First-principles data

- AlMe3 adsorbed on amorphous Al2O3 with 7.2 F per nm², coverage 0.90 per nm², reacted: split into AlC2H6 (on F) and CH3 (on Al), 1 Al-C bond opened: rev-vdW-DF2//r2SCAN+rVV10 (remark: not checked against measurements; one small patch, and a learned potential made the glass; counts from the monomer, though the vapour can be largely dimers; the surface is metastable, as it has a lower form; other products may be lower) energy of reactive adsorption from the gas phase, negative for exothermic adsorption -1.85 eV
- acetic acid adsorbed on hydroxylated monoclinic HfO2(001), with 7.6 bridging OH per nm², coverage 0.95 per nm², reacted: split into C2H3O2 (on Hf) and H (on O), 1 O-H bond opened: HSE06-D3//r2SCAN+rVV10 (remark: not checked against measurements; other products may be lower) energy of reactive adsorption from the gas phase, negative for exothermic adsorption -1.70 eV
- GeH2 adsorbed on bare Cu(111), coverage 1.14 per nm², reacted: split into Ge (on Cu) and 2 × H (on Cu), 2 Ge-H bonds opened: rev-vdW-DF2 (remark: the same calculation in r2SCAN+rVV10 missed its lab check; other products may be lower) energy of reactive adsorption from the gas phase, negative for exothermic adsorption -2.78 eV
- HBr on an unpassivated Si(100) wafer surface, p(2×2) with buckled dimers, coverage 0.85 per nm², reacted: split into Br (on Si) and H (on Si), 1 Br-H bond opened: HSE06-D3//r2SCAN+rVV10 (remark: the same calculation in r2SCAN+rVV10 missed its lab check) energy of reactive adsorption from the gas phase, negative for exothermic adsorption -2.98 eV
- HCOOH/hydroxylated bixbyite Y2O3(111), bridging OH density 3.1 nm⁻², coverage 0.52 per nm², reacted: split into CHO2 (on Y) and H (on O), 1 O-H bond opened: ωB97M-V//r2SCAN+rVV10 (remark: not checked against measurements; other products may be lower) energy of reactive adsorption from the gas phase, negative for exothermic adsorption -2.83 eV
- SiH3(NMe2) adsorbed on bare Cu2O(111), coverage 0.81 per nm², reacted: split into SiC2H8N (on Cu and O) and H (on Cu), 1 Si-H bond opened: RPBE-D3//r2SCAN+rVV10 (remark: not checked against measurements; other products may be lower) energy of reactive adsorption from the gas phase, negative for exothermic adsorption -2.87 eV
- W(CO)6 adsorbed on the clean Ir(111) surface, coverage 0.98 per nm², reacted: split into WC4O4 (on Ir) and 2 × CO (on Ir), 2 W-C bonds opened: vdW-DF2 (remark: the same calculation in r2SCAN+rVV10 missed its lab check; other products may be lower) energy of reactive adsorption from the gas phase, negative for exothermic adsorption -2.59 eV
- Cl2 on an initially clean (111) surface of CoSi2, topmost layers Si-Co-Si, coverage 0.91 per nm², reacted: split into 2 × Cl (on Co and Si), 1 Cl-Cl bond opened: vdW-DF2 (remark: not checked against measurements; may include a relaxation of the slab itself) energy of reactive adsorption from the gas phase, negative for exothermic adsorption -3.63 eV
- MeSH adsorbed on bare β-Mo2N(001), coverage 0.69 per nm², reacted: split into CH3S (on Mo) and H (on Mo), 1 S-H bond opened: vdW-DF2 (remark: the same calculation in r2SCAN+rVV10 missed its lab check; the surface is metastable, as it has a lower form; other products may be lower) energy of reactive adsorption from the gas phase, negative for exothermic adsorption -1.88 eV
- GeCl4 adsorbed on bare Ge(100), with buckled dimers (p(2×2)), coverage 0.78 per nm², reacted: split into GeCl2 (on Ge) and 2 × Cl (on Ge), 2 Ge-Cl bonds opened: r2SCAN+rVV10 (remark: this method missed its lab check; other products may be lower) energy of reactive adsorption from the gas phase, negative for exothermic adsorption -3.10 eV
- H2S adsorbed on the clean Ru(0001) surface, coverage 0.99 per nm², reacted: split into S (on Ru) and 2 × H (on Ru), 2 S-H bonds opened: r2SCAN+rVV10 (remark: this method missed its lab check; other products may be lower) energy of reactive adsorption from the gas phase, negative for exothermic adsorption -4.11 eV
- CO2 on hydroxylated wz-ZnO(10-10) (3.0 terminal OH, 3.0 bridging OH, 3.0 H2O per nm²), coverage 0.75 per nm², reacted: CHO3 (with OH from the surface, on Zn): ωB97M-V//r2SCAN+rVV10 (remark: not checked against measurements; other products may be lower) energy of reactive adsorption from the gas phase, negative for exothermic adsorption -0.59 eV
- HF on an initially clean (10-10) surface of GaN, coverage 1.01 per nm², reacted: split into F (on Ga) and H (on N), 1 F-H bond opened: RPBE-D3//r2SCAN+rVV10 (remark: not checked against measurements) energy of reactive adsorption from the gas phase, negative for exothermic adsorption -2.46 eV
- O3/a-SiO2 with 4.1 surface Si-CH3 groups per nm², coverage 0.69 per nm², reacted: split into CH3O (with CH3 from the surface, unbound) and O2 (on C and Si), 1 O-O bond opened: ωB97M-V//r2SCAN+rVV10 (remark: not checked against measurements; one small patch, and a learned potential made the glass; other products may be lower) energy of reactive adsorption from the gas phase, negative for exothermic adsorption -5.78 eV
- SiH(NMe2)3 adsorbed on bare Rh(111), coverage 1.01 per nm², reacted: split into SiC6H18N3 (on Rh) and H (on Rh), 1 Si-H bond opened: vdW-DF2 (remark: the same calculation in r2SCAN+rVV10 missed its lab check; other products may be lower) energy of reactive adsorption from the gas phase, negative for exothermic adsorption -1.64 eV
- CF2 on hydroxyl-covered β-Ga2O3(010), terminal OH density 5.8 nm⁻², bridging OH density 5.8 nm⁻², coverage 0.73 per nm², reacted: CHOF2 (with OH from the surface, on Ga): RPBE-D3//r2SCAN+rVV10 (remark: not checked against measurements; other products may be lower) energy of reactive adsorption from the gas phase, negative for exothermic adsorption -1.65 eV